When the (100) facet of magnesium lead selenide (Mg$_{3}$Pb$_{4}$Se$_{7}$) in C2/m (thickness t = 8.3 Å) is calculated with vdW-DF2 (remark: doubtful: it includes the strain energy of another functional's geometry), the surface energy per unit area is 0.3 J/m².
We ran LDA on the (11-20) facet of tantalum cobalt nickel silicide (TaCoNiSi$_{3}$) in R3m (thickness t = 5.8 Å) (remark: doubtful: it includes the strain energy of another functional's geometry) and found that its surface energy per unit area is 2.4 J/m².
We ran r²SCAN+SOC on intermetallic Y$_{4}$RuPt$_{3}$(110) in P4/mmm (thickness t = 12.1 Å) (remark: doubtful: it includes the strain energy of another functional's geometry) and found that its surface energy per unit area is 1.3 J/m².
We ran PBEsol on the (010) facet of hafnium nickel phosphide (Hf$_{2}$NiP) in P2$_{1}$/m (thickness t = 7.1 Å) and found that its surface energy per unit area is 2.4 J/m².
We ran HSE06 on Hf$_{3}$Ti$_{3}$GeSi$_{2}$(10-10) in P-62m (thickness t = 18.1 Å) (remark: doubtful: it includes the strain energy of another functional's geometry) and found that its surface energy per unit area is 2.6 J/m².
We ran LDA on Y$_{2}$MnAsO$_{8}$(100) in I-4m2 (thickness t = 10.6 Å) (remark: doubtful: it includes the strain energy of another functional's geometry) and found that its surface energy per unit area is 0.8 J/m².
When the (100) facet of cadmium zinc oxide (CdZn$_{4}$O$_{5}$) in I-4 (thickness t = 14.7 Å) is calculated with HSE03 (remark: doubtful: it includes the strain energy of another functional's geometry), the surface energy per unit area is 1.5 J/m².
When intermetallic Sc$_{3}$Au$_{2}$Cu(101) in P4/mmm (thickness t = 9.4 Å) is calculated with HSE06 (remark: doubtful: it includes the strain energy of another functional's geometry), the surface energy per unit area is 1.6 J/m².
When the (010) surface of Zn2SnAs3 in Cc (6.1 Å film) is calculated with PBEsol, the surface energy per unit area is 0.7 J/m².
We ran r2SCAN on intermetallic Ni$_{2}$AuIn$_{2}$(100) in P4/mbm (thickness t = 3.4 Å) and found that its surface energy per unit area is 1.3 J/m².
When intermetallic Mg$_{2}$IrZn$_{2}$(100) in C2/c (thickness t = 9.1 Å) is calculated with r²SCAN+D3(BJ), the surface energy per unit area is 1.3 J/m².
When the (010) surface of Cu2CdSiSe3Te in Cm (4.1 Å film) is calculated with rev-vdW-DF2 (remark: doubtful: it includes the strain energy of another functional's geometry), the surface energy per unit area is 0.5 J/m².
When the (10-11) surface of CeTi2O6 in P-31m (13.0 Å film) is calculated with SCAN+rVV10 (remark: doubtful: it includes the strain energy of another functional's geometry), the surface energy per unit area is 1.1 J/m².
When intermetallic Mg$_{5}$NiZn$_{4}$(110) in P4/mmm (thickness t = 9.0 Å) is calculated with PBEsol (remark: doubtful: the cells may differ in a second way, such as a distortion that only some of them made, so their differences needn't come from the stated change), the surface energy per unit area is 0.9 J/m².
When intermetallic VCr(111) in Fd-3m (thickness t = 10.0 Å) is calculated with SevenNet-0 (machine-learned potential), the surface energy per unit area is 3.0 J/m².
When intermetallic FePt$_{3}$Ga(100) in C2/c (thickness t = 8.7 Å) is calculated with PBEsol, the surface energy per unit area is 1.7 J/m².